Simulation summary

With r2SCAN+rVV10, we obtain for the LaRh₂SbAs(100) surface (P4/nmm, tetragonal) (8.8 Å thick) a calculated band gap of 0.0 eV.
Calculations on Ta₂W (Cmcm, orthorhombic) with HSE06 yield a calculated band gap of 0.0 eV.